DFT results

ZrP2O6H2 (P-3m1, No. 164) by HSE06+D3 (remark: doubtful) => hole mass (harmonic mean over directions) 1.854 m_e
C22I14 (C2/m, No. 12) by PET-MAD-S 1.6+D3(BJ) (machine-learned potential) (remark: without LO-TO splitting) => highest zone-center phonon frequency 2008 cm⁻¹
YIn2AlN4 (yttrium indium aluminum nitride) (I4/mmm, No. 139) by r2SCAN meta-GGA => hole mass (harmonic mean over directions) 0.537 m_e
Co4Ni2Pd3 (Immm) by DFT (PBEsol) => net magnetic moment 1.04 μB per atom
MnAlB (manganese aluminum boride) (Cmmm, No. 65) by r2SCAN meta-GGA (remark: doubtful) => lattice constant b 16.67 Å
Mg3TiRh4 intermetallic (P4/mmm, No. 123), +2.4% uniaxial strain parallel to [001] by DFT (PBEsol) (remark: doubtful) => energy relative to the unstrained cell 2.904 meV/atom
Ba3Bi2S7 (barium bismuth sulfide) (I4/mmm, No. 139) by MACE-MPA-0 (machine-learned potential) => bulk modulus 36 GPa
ordered Ga0.875Al0.125Te (P3m1, No. 156), lattice fixed to that of Ga7AlSe8 by r2SCAN+D3(BJ) => elastic constant C33 119.1 GPa, elastic constant C44 26.39 GPa, Poisson's ratio (Hill average) 0.298
Ta2CoAg intermetallic (Pmm2, No. 25) by optB88-vdW => density of states within about 0.2 eV of the Fermi level 1.065 states/eV per atom, mean Fermi velocity 2.600 10⁵ m/s, spin polarisation near the Fermi level -0.88 %, largest spin moment on one atom 0.066 μB
C4H10N2O4 (Pccn, No. 56), -1% (010) biaxial strain by r2SCAN+D3(BJ) => mean electron effective mass 3.09 electron masses
ordered Mo0.5W0.5N (P-6m2, No. 187), 5 GPa by r2SCAN-L => calculated band gap 0.00 eV
Cd2MgWO6 (cadmium magnesium tungsten oxide) (P2_1/c, No. 14), lattice fixed to that of Ca2MgWO6 by r2SCAN meta-GGA => onset of strong absorption (10 per μm) 3.415 eV, reflectance at 589 nm 18.02 %, refractive index at 589 nm 2.475, extinction coefficient at 589 nm 0.000, refractive index at 193 nm 1.614, extinction coefficient at 193 nm 0.791